Simulation summary

Compound; Space group; Method; Result; experiment
SrCa(O2)2; C2/m, #12; r2SCAN; "density 4.09 g/cc; signed distance to the hull of all other phases (positive above) 53 meV atom⁻¹; cohesion energy 4.62 eV per atom"; -
SbTe4; R-3m; rev-vdW-DF2; "density 6.53 g/cc; signed distance to the hull of all other phases (positive above) 49 meV atom⁻¹; DOS at the Fermi level 0.59 per eV per atom"; -
HgB4N4; P-6m2, #187; r2SCAN; "density 4.79 g/cc; signed distance to the hull of all other phases (positive above) 39 meV atom⁻¹; cohesion energy 6.12 eV per atom; DOS at the Fermi level 0.05 per eV per atom"; -
KGeB6; Cmce, #64; r2SCAN; "density 2.91 g/cc; signed distance to the hull of all other phases (positive above) 181 meV atom⁻¹; cohesion energy 5.13 eV per atom; DOS at the Fermi level 0.12 per eV per atom"; -
Ti2Nb2C3Br2; P-3m1, #164; vdW-DF3-opt2; "density 6.20 g/cc; signed distance to the hull of all other phases (positive above) 35 meV atom⁻¹; DOS at the Fermi level 0.54 per eV per atom"; -
NaSiB6; Cmce, #64; r2SCAN; "density 2.58 g/cc; cohesion energy 5.46 eV per atom"; -
V3C8O6; P-31m, #162; PBEsol; "density 3.12 g/cc; signed distance to the hull of all other phases (positive above) 83 meV atom⁻¹; DOS at the Fermi level 0.26 per eV per atom"; -
Y2Ti3O9; Pnma, #62; r2SCAN; "density 4.71 g/cc; signed distance to the hull of all other phases (positive above) 52 meV atom⁻¹; cohesion energy 6.95 eV per atom"; -
chalcopyrite ZnSiAs2; -; r2SCAN+rVV10; "density 4.76 g/cc; signed distance to the hull of all other phases (positive above) -112 meV atom⁻¹; cohesion energy 3.42 eV per atom"; density 4.7 g/cm³ (chalcopyrite)
SrSnO2; C2/c, #15; r2SCAN; "density 5.80 g/cc; signed distance to the hull of all other phases (positive above) 145 meV atom⁻¹; cohesion energy 4.85 eV per atom"; -
Cs2LaGaTe4; C2/m, #12; r2SCAN; "density 4.54 g/cc; signed distance to the hull of all other phases (positive above) 104 meV atom⁻¹; cohesion energy 3.39 eV per atom"; -
Mg3NiO4; R-3m; r2SCAN+U; "density 4.39 g/cc; signed distance to the hull of all other phases (positive above) 12 meV atom⁻¹"; -